DFT results

compound	space group	system	method	remark	largest local magnetic moment (spin contribution) [μ_B]
Mg3Mn3Se4Te2	P3m1	+1% biaxial strain in the (0001) plane	DFT-LDA	not the ground state	4.830